{"compound": "orthorhombic intermetallic Ni4PdPt", "space_group": "Pmmm", "method": "r²SCAN", "Pd quadrupolar asymmetry parameter η_Q": 0.27, "platinum electric field gradient (V_zz) [×10²¹ V/m²]": -9.06, "Pt quadrupolar asymmetry parameter η_Q": 0.62}
{"compound": "orthorhombic BaSbI", "space_group": "Cmcm", "method": "r2SCAN+rVV10", "Sb quadrupolar asymmetry parameter η_Q": 0.03}
{"compound": "tetragonal LaGdOs2P2O2", "space_group": "P4mm", "method": "r²SCAN", "Os quadrupolar asymmetry parameter η_Q": 0.04, "Os quadrupolar coupling constant C_Q (absolute value) [MHz]": 480, "highest Os NQR frequency [MHz]": 240}
{"compound": "TaRh2Ir8", "space_group": "C2/m", "method": "r²SCAN", "Ta quadrupolar asymmetry parameter η_Q": 0.05, "Rh quadrupolar asymmetry parameter η_Q": 0.46}
{"compound": "orthorhombic intermetallic MoIr2Al8", "space_group": "Immm", "method": "r²SCAN", "Mo quadrupolar asymmetry parameter η_Q": 0.47, "iridium electric field gradient (V_zz) [×10²¹ V/m²]": 15.3, "Ir quadrupolar asymmetry parameter η_Q": 0.99}
{"compound": "rhombohedral sodium thallium iridium oxide (Na3Tl3IrO8)", "space_group": "R-3m", "method": "r²SCAN", "Tl quadrupolar asymmetry parameter η_Q": 0.10}
{"compound": "orthorhombic intermetallic Mg5TiAu6", "space_group": "Immm", "method": "r²SCAN", "Ti quadrupolar asymmetry parameter η_Q": 0.06}
{"compound": "hexagonal hafnium osmium germanide (HfOsGe)", "space_group": "P-62m", "method": "r²SCAN", "Hf quadrupolar asymmetry parameter η_Q": 0.45, "osmium electric field gradient (V_zz) [×10²¹ V/m²]": 13.1, "Os quadrupolar asymmetry parameter η_Q": 0.20}
{"compound": "monoclinic intermetallic Pd2Pt4Ag", "space_group": "C2/m", "method": "r²SCAN", "Ag quadrupolar asymmetry parameter η_Q": 0.24}
{"compound": "monoclinic intermetallic Ni2RhPt8", "space_group": "C2/m", "method": "r²SCAN", "Rh quadrupolar asymmetry parameter η_Q": 0.89}
{"compound": "Pt2GaBi", "space_group": "P21/m", "method": "r²SCAN", "Bi quadrupolar asymmetry parameter η_Q": 0.16}
{"compound": "LaIr2Si", "space_group": "I41/amd", "method": "r²SCAN", "La quadrupolar asymmetry parameter η_Q": 0.28}
{"compound": "tetragonal intermetallic Rh4PdPt4", "space_group": "I4/mmm", "method": "r²SCAN", "Rh quadrupolar asymmetry parameter η_Q": 0.16, "palladium electric field gradient (V_zz) [×10²¹ V/m²]": -0.35, "Pd quadrupolar coupling constant C_Q (absolute value) [MHz]": 5.52, "highest Pd NQR frequency [MHz]": 1.66}
{"compound": "monoclinic intermetallic Pt6CuZn3", "space_group": "P2_1/m", "method": "r²SCAN", "Cu quadrupolar asymmetry parameter η_Q": 0.08}
{"compound": "orthorhombic palladium platinum telluride (Pd2PtTe2)", "space_group": "Ibam", "method": "r²SCAN", "Te quadrupolar asymmetry parameter η_Q": 0.01}
{"compound": "orthorhombic intermetallic VPd2Pt5", "space_group": "Pbam", "method": "r²SCAN", "V quadrupolar asymmetry parameter η_Q": 0.23}
{"compound": "triclinic lithium silver gold bromide (LiAg2AuBr6)", "space_group": "P1", "method": "r2SCAN+rVV10", "Li quadrupolar asymmetry parameter η_Q": 0.13, "gold electric field gradient (V_zz) [×10²¹ V/m²]": -5.26, "Au quadrupolar asymmetry parameter η_Q": 0.58}
{"compound": "orthorhombic yttrium gold tin silicide (Y3Au4Sn2Si2)", "space_group": "Immm", "method": "r²SCAN", "Si quadrupolar asymmetry parameter η_Q": 0.81}
{"compound": "tetragonal intermetallic TiTaAu", "space_group": "P4/nmm", "method": "r²SCAN", "Au quadrupolar asymmetry parameter η_Q": 0.00, "Au quadrupolar coupling constant C_Q (absolute value) [MHz]": 240, "highest Au NQR frequency [MHz]": 120}
{"compound": "orthorhombic calcium gold aluminum germanide (Ca2Au3Al4Ge2)", "space_group": "Cmmm", "method": "r²SCAN", "Ge quadrupolar asymmetry parameter η_Q": 0.24}
{"compound": "tetragonal intermetallic Y2Ni2Pt5Cu", "space_group": "P4/mbm", "method": "r²SCAN", "Ni quadrupolar asymmetry parameter η_Q": 0.99}
{"compound": "monoclinic copper gold telluride (CuAu2Te4)", "space_group": "C2/m", "method": "r²SCAN", "Cu quadrupolar asymmetry parameter η_Q": 0.16, "gold electric field gradient (V_zz) [×10²¹ V/m²]": 2.07, "Au quadrupolar asymmetry parameter η_Q": 0.50}
{"compound": "orthorhombic intermetallic YRh2Pt3", "space_group": "Cmmm", "method": "r²SCAN", "Rh quadrupolar asymmetry parameter η_Q": 0.92}